r2SCAN predicts that a (301)-oriented O4PtSn surface (I41md) (remark: may be polar) has an E_surf of 1.84 J/m^2.

r²SCAN+rVV10 predicts that a (102)-oriented Ba3BiC4Cs4F3O12Se surface (Pmm2) has an E_surf of 0.43 J/m^2.

r2SCAN predicts that a (01-15)-oriented BC2N surface (R3m) (remark: may be polar) has an E_surf of 3.78 J/m^2.

r2SCAN gives a (111)-oriented Pb3Ti5 surface (Cmcm) an E_surf of 1.15 J/m^2.

r2SCAN gives a (107)-oriented Au2Be surface (I4/mmm) an E_surf of 0.99 J/m^2.

r²SCAN+rVV10 predicts that the (110) surface of Tl5SrTiTaSe8 (P2) (another cut) has an E_surf of 0.33 J/m^2.

r2SCAN predicts that a (10-12)-oriented NaO9Sr2Ta3 surface (P-3c1) has an E_surf of 1.42 J/m^2.

r²SCAN+rVV10 gives the (10-11) surface of RbHg3Cd3GeAs3S12 (R3) an E_surf of 0.50 J/m^2.

r²SCAN+rVV10 gives a (201)-oriented As2Mg3 surface (P42/nmc) an E_surf of 0.80 J/m^2.

r2SCAN predicts that a (110)-oriented N11Si6Sm3 surface (P4bm) has an E_surf of 2.41 J/m^2.

r2SCAN predicts that the (104) surface of B3O2F5 (P21) has an E_surf of 0.08 J/m^2.

r²SCAN+rVV10 predicts that the (110) surface of CuBe2BSe4 (I-42m) has an E_surf of 0.63 J/m^2.

PBEsol gives a (311)-oriented Co4LuZr surface (F-43m) (ISPIN = 1) an E_surf of 2.43 J/m^2.

r2SCAN predicts that a (130)-oriented C7Cr9N2 surface (Immm) has an E_surf of 1.94 J/m^2.

r2SCAN predicts that a (10-13)-oriented Mo3O8Zn2 surface (P63mc) (remark: may be polar) has an E_surf of 1.31 J/m^2.

r²SCAN+U gives a (111)-oriented AuCuO2Tl2 surface (F222) an E_surf of 0.29 J/m^2.

r2SCAN predicts that a (100)-oriented As2Cd3HgIn2S4 surface (P1) has an E_surf of 0.35 J/m^2.

r²SCAN+U+rVV10 predicts that a (001)-oriented MnZrF6·5H2O surface (C2) has an E_surf of 0.30 J/m^2.

r2SCAN predicts that a (31-1)-oriented O12Y4Zr3 surface (C2/m) has an E_surf of 1.17 J/m^2.

r2SCAN gives the (11-1) surface of Ag2HgGeSeS3 (Cm) an E_surf of 0.32 J/m^2.

r2SCAN predicts that the (170) surface of NaBaAg (Cmcm) has an E_surf of 0.36 J/m^2.

r²SCAN+rVV10 predicts that a (21-30)-oriented RaS3Ti surface (P63/mmc) has an E_surf of 0.60 J/m^2.

r2SCAN gives a (102)-oriented Au2GaRb surface (Pmna) an E_surf of 0.39 J/m^2.

r2SCAN gives a (111)-oriented AlAu2In3Li4Mg4Pt2 surface (Cmm2) an E_surf of 0.98 J/m^2.

r²SCAN+U predicts that a (001)-oriented CaFeLaO4 surface (Cmc21) has an E_surf of 1.10 J/m^2.

r2SCAN predicts that the (010) surface of LaY3Rh3PtSbTe3 (Amm2) has an E_surf of 1.11 J/m^2.

r2SCAN gives the (112) surface plane of zincospiroffite (O8Te3Zn2) an E_surf of 0.44 J/m^2.

r2SCAN predicts that a (001)-oriented CuLiTe surface (I-4c2) has an E_surf of 0.33 J/m^2.

r2SCAN predicts that a (21-31)-oriented SiW surface (P-6m2) has an E_surf of 2.43 J/m^2.

r²SCAN+rVV10 gives a (10-1)-oriented NbSe3Tl surface (P21/c) an E_surf of 0.40 J/m^2.

r2SCAN gives a (001)-oriented As3CuSi3Zr3 surface (P4/nmm) an E_surf of 0.77 J/m^2.

r²SCAN+rVV10 gives a (100)-oriented O2Pd surface (Pbcn) an E_surf of 1.08 J/m^2.